Computed values

[LAK on r2SCAN geometries] amorphous oxide of In and Zn in the atomic ratio 1:2, O atom (bonded to 1 In and 3 Zn; 2.62 Å from the defect) at an O vacancy holding one H (charge +1; as H on metal; the missing O was bonded to 1 In and 3 Zn; nearest metals Zn at 1.6 Å, Zn at 2.3 Å, In at 2.3 Å, Zn at 2.9 Å and Zn at 3.6 Å) (remark: such values missed their lab check; a learned potential made the glass; includes a lasting rearrangement of the glass): quadrupole coupling C_Q of ¹⁷O = 1.24 MHz
[PBE0-D3(BJ)/SMD//B3LYP-D4] Ge(OH)3-NH2 + H2O2 reaction (aq, Ge–N cleavage, O–O retained, cluster model of oxidized Ge nitride surface), extra explicit waters: 3, etchant: 1 M, mechanism: associative (remark: this method missed its lab check): Gibbs energy barrier at 25 °C (largest rise from the reactants or any minimum reached first) = 47.2 kJ/mol, log10 of the Eyring rate per bond in s⁻¹ (25 °C, 1 mol/L of etchant) = 4.5
[hybrid DFT (HSE06)] normal In-O bond near the interface of amorphous Al2O3 on bixbyite In2O3(001), 0.3 Å into the amorphous Al2O3 from interface 1, total charge 0, reaction: In-O + H2 → In-H + H-O (remark: one path at one site in one model; the bonds that change differ from those named; the products have a lower arrangement; not checked against measurements): reverse barrier = 0.75 eV, reaction energy (final less initial state) = -0.53 eV
[CCSD(T)//PBE0-D3(BJ)] gas-phase reaction Al(C2H5)Cl2 → AlHCl2 + C2H4 (remark: the same calculation in ωB97M-V missed its lab check on main-group barriers): activation enthalpy at 298 K (one step) = 157.5 kJ/mol
[binary-encounter-Bethe (BEB) theory on Hartree-Fock orbitals with an ωB97M-V threshold] gaseous Nb(NMe2)5, name: pentakis(dimethylamido)niobium (remark: not checked against measurements; Hartree-Fock's electronic state may differ from DFT's): peak total electron-impact ionization cross section = 44.2 Å², electron energy at the peak of the ionization cross section = 76 eV
[HISS + one-dimensional multiphonon theory with HSE06 coupling] zinc blende GeSi, Si_i, chemically ordered alloy, total spin moment of 0 μ_B in the +2 charge state and 1 μ_B in the +1 charge state (remark: it has rearranged away from the named sites; one charge is never the lowest (negative U); one vibration describes it poorly; such values missed their lab check badly, and real capture can be far faster): direct multiphonon capture cross-section at 300 K (hole capture at charge +1) = 1.7e-16 cm²
[transition-state theory on r2SCAN+rVV10] bare Cu(111), reaction Hf(OtBu)4 → Hf(OtBu)3* + OtBu* (Hf(OtBu)4 = tetrakis(tert-butoxo)hafnium) at a full inhibitor layer of ethanol (bound by EtOH → C2H5O* + ½ H2; 4.7 per nm²), 1.48 nm² cell, gas at 10 Pa (remark: not checked against measurements; the inhibitors move aside, over an unknown barrier; the product can fall back, so it assumes a further step that takes 1 s; with estimated vibrations): log10 of the net rate per site in s⁻¹, ignoring competing reactions (150 °C) = -39.4, log10 of the net rate per site in s⁻¹, ignoring competing reactions (250 °C) = -34.9, log10 of the net rate per site in s⁻¹, ignoring competing reactions (350 °C) = -31.8
[hybrid DFT (HSE06)] beta-gallium(III) oxide (C2/m, No. 12), Co_Ga, charge -1, spin 3/2, on the Ga site with 6 O at a mean 2.00 Å, about Cs symmetry, nucleus: O with 2 Ga at 1.81 Å and 1 Co at 2.00 Å, 2.0 Å from the atom with the most spin: principal ¹⁷O hyperfine value (smallest in size) = -14.3 MHz, principal ¹⁷O hyperfine value (middle in size) = -17.5 MHz, principal ¹⁷O hyperfine value (largest in size) = -21.0 MHz, core-polarization part of the isotropic ¹⁷O hyperfine coupling = 1.52 MHz
[LAK on r2SCAN geometries] amorphous InGaZnO_x (In/Ga/Zn molar ratio 3/1/1), O atom (bonded to 3 In and 1 Ga; 2.60 Å from the defect) at an O vacancy holding one H (charge -1; as H on metal; the missing O was bonded to 3 In and 1 Ga; nearest metals Ga at 1.4 Å, In at 2.0 Å, In at 2.5 Å, In at 3.6 Å and Ga at 3.9 Å) (remark: such values missed their lab check; a learned potential made the glass; metals trap two of the electrons, and in HSE06 such forms are almost never as stable as charge +1): quadrupole coupling C_Q of ¹⁷O = -2.56 MHz
[PBEsol on HSE06 geometries] corundum (aluminum oxide), N_i, charge +1, spin 1, about C1 symmetry, nucleus: O with 4 Al at 1.89 to 1.99 Å, 2.47 Å from the atom with the most spin (remark: a lower, rearranged state exists; the ground state is unsure): isotropic ¹⁷O hyperfine coupling a = -10.0 MHz, axial ¹⁷O hyperfine coupling b (A∥ = a + 2b) = -3.67 MHz, quadrupole coupling eQVzz/h of ¹⁷O = 2.42 MHz, net spin on the atom (in its Voronoi cell) = 0.044 electrons
[one-shot HSE06 on r2SCAN+rVV10 orbitals and geometries] a free-standing (0001) film of 6 cation layers cut from wurtzite (P63mc) GaN, 2×2 cell, with 3 × (NH2⁻ added on the positive face and H⁺ added on the negative face) per 35 Å² cell (remark: not checked against measurements; sensitive to the arrangement of H; the k-mesh can miss a band edge): ionisation energy (polarization's positive face) = 6.22 eV, ionisation energy (polarization's negative face) = 4.79 eV, electron affinity (polarization's positive face) = 3.04 eV, electron affinity (polarization's negative face) = 1.62 eV, calculated band gap (counting any surface states) = 3.18 eV
[LAK + Boltzmann transport with a constant mean free path] Ag2LaSi2 (I4/mmm, No. 139), structure optimized with r2SCAN (remark: not checked against measurements): transverse orbital magnetoresistance Δρ/ρ (averaged over three axes, with field times mean free path at 100 T nm) = 0.64 %, transverse orbital magnetoresistance Δρ/ρ (averaged over three axes, with field times mean free path at 1000 T nm) = 19 %, longitudinal orbital magnetoresistance Δρ/ρ (averaged over three axes, with field times mean free path at 100 T nm) = 0.41 %, longitudinal orbital magnetoresistance Δρ/ρ (averaged over three axes, with field times mean free path at 1000 T nm) = 14 %
[ωB97M-V without VV10//ωB97X-D3(BJ)] gaseous As(SH), name: (sulfanyl)arsenic (remark: not checked against measurements): mean static electronic polarizability = 8.14 Å³
[transition-state theory on RPBE with PBEsol's prefactor] a single W adatom at a B step (with a triangular microfacet) of Rh(111) (remark: the same calculation in r2SCAN+rVV10 missed its lab check on barriers; the adatom is metastable, as it's lower once it enters or rearranges the surface): rate per path of hopping on the terrace (25 °C) = 290000 s⁻¹, rate per path of hopping on the terrace (100 °C) = 7.3e+06 s⁻¹, rate per path of hopping on the terrace (250 °C) = 2.9e+08 s⁻¹, rate per path of hopping on the terrace (400 °C) = 2.2e+09 s⁻¹
[ωB97M-V//ωB97X-D3(BJ)] gas-phase dissociative ionization e⁻ + Mg(EtCp) → Mg⁺ + EtCp + 2 e⁻ (remark: not checked against measurements): thermochemical threshold energy at 0 K = 9.29 eV
[CCSD(T)//PBE0-D3(BJ)] the gas-phase reaction TaOCl3 → TaOCl2 + Cl: bond dissociation enthalpy at 298 K = 464.7 kJ/mol
[DFT (PBEsol)] wurtzite-type AlN, (0001) thin film under -3% biaxial strain (remark: not checked against measurements): static permittivity perpendicular to c (at fixed strain) = 7.84, static permittivity along c (at fixed strain) = 9.24
[DFT (r2SCAN)] C (carbon) (Fd-3m, No. 227), ordered alloy formed by replacing 1 out of every 16 C atoms with Sn, cell formula C15Sn, SG F-43m, charge 0, tensile axis [111], other σij = 0 (remark: on a k-mesh that may miss the band edges): calculated band gap (from the highest filled to the lowest empty level, so zero if the guest adds carriers, at 0% tensile strain) = 2.00 eV, calculated band gap (from the highest filled to the lowest empty level, so zero if the guest adds carriers, at 1% tensile strain) = 1.96 eV, calculated band gap (from the highest filled to the lowest empty level, so zero if the guest adds carriers, at 2.5% tensile strain) = 1.86 eV, calculated band gap (from the highest filled to the lowest empty level, so zero if the guest adds carriers, at 3.8% tensile strain) = 1.59 eV, calculated band gap (from the highest filled to the lowest empty level, so zero if the guest adds carriers, at 4.4% tensile strain) = 1.43 eV, calculated band gap (from the highest filled to the lowest empty level, so zero if the guest adds carriers, at 5% tensile strain) = 1.24 eV
[TASK] near-interfacial V_O in an amorphous HfO2/In3GaZn2O8 bilayer, both layers amorphous, depth in a-In3GaZn2O8 = 1.2 Å, relative to interface 1 (remark: one site in one model; one charge is only metastable; the glass itself may hold the carrier; the defect moves or rebonds away from this site; a lower structure may be missing; the same calculation in HSE06 missed its lab check): transition level above valence band of amorphous In3GaZn2O8 (+2/+1) = 2.56 eV
[r2SCAN-D4//ωB97X-D3(BJ)] gas-phase oxidative addition Pt(acac)2 + SiH4 → PtH(SiH3)(acac)2, acac: acetylacetonate (remark: the same calculation in ωB97M-V missed its lab check on transition metals' reaction enthalpies): reaction enthalpy at 298 K = -53.8 kJ/mol
[rev-vdW-DF2] CH3C(O)NCH(ads) → CH3C(O)NC(ads) + H(ads) on the Ru(0001) surface (remark: this method missed its lab check): activation barrier from the adsorbed reactant = 0.56 eV
[HSE06 (relaxed in HSE06)] F on O's site in amorphous In-Ga oxide (In:Ga = 1:2), at an O site originally bonded to Ga at 1.94 Å, Ga at 1.97 Å, In at 2.19 Å, Fermi level at the conduction band minimum, against ½F2 and ½O2 (remark: a learned potential made the glass; not checked against measurements; one site in one model; includes a lasting rearrangement of the glass): formation energy (charge -1) = 0.59 eV
[r2SCAN+rVV10] yttrium-doped wurtzite GaN (41.7% of cation sites), cell relaxed to zero stress, single Ga28Y20N48 SQS, lowest-energy polarization inversion path found with no imposed uniformity, 48 f.u. (remark: not checked against measurements): switching barrier = 46.7 meV per formula unit
[DFT (LDA)] wurtzite AlN with B on 4.17% of the cation sites and La on 4.17% of the cation sites, stress-free, one quasi-random Al44B2La2N48 cell: longitudinal sound speed along c at open circuit = 10.32 km/s